Computed values

- triclinic NaAsP2S6 (P1): r²SCAN optical dielectric constant calculated with r2SCAN 5.56
- PbBi3 (R-3m): r2SCAN+D4 ΔH<sub>f</sub> 0.03 eV per atom
- monoclinic Sc<sub>3</sub>Cu<sub>2</sub>AgSe<sub>6</sub> (P2/m): r²SCAN r2SCAN Boltzmann-transport lattice thermal conductivity κ<sub>l</sub> along the best-conducting direction at 300 K 1.11 W/(m K)
- LiSr$_4$Mg$_7$ON$_7$ (P3m1): HSE06 calculated VBM–CBM gap 2.71 eV
- tetragonal Sn<sub>2</sub>Mn<sub>2</sub>Ba (I4/mmm): r²SCAN volumetric mass density 6.04 g/cm^3, E<sub>compound</sub> − E<sub>competing</sub> phases -19 meV atom⁻¹, cohesive energy 3.42 eV per atom, electronic DOS g(E<sub>F</sub>) 0.14 per eV per atom
- tetragonal HgAgCa<sub>3</sub>N<sub>3</sub>(110) surface (I4mm): r2SCAN+rVV10 γ<sub>surf</sub> 0.83 J m-2
- monoclinic Sm<sub>2</sub>O<sub>4</sub> (C2/m), temperature: 300: r²SCAN r2SCAN Boltzmann-transport lattice thermal conductivity κ<sub>l</sub> along the best-conducting direction at 300 K 12.97 W/(m K), mean κ<sub>lat</sub> at 300 K with no phonon–isotope scattering (r2SCAN phonon BTE) 12.05 W/(m K), four-phonon scattering fraction for heat-carrying modes at 300 K from the Boltzmann transport equation with r2SCAN 4.7 %, mean free path above which phonons carry half of the heat at 300 K (Boltzmann transport, r²SCAN) 41.2 nm, lattice thermal conductivity along the a axis at 300 K from the Boltzmann transport equation with r2SCAN 12.43 W/(m K), b-axis lattice thermal conductivity at 300 K from the Boltzmann transport equation with r2SCAN 12.97 W/(m K)
- rhombohedral MgAg<sub>2</sub>GeTe<sub>4</sub> (R-3m): r2SCAN+rVV10 ΔH<sub>f</sub> -0.23 eV per atom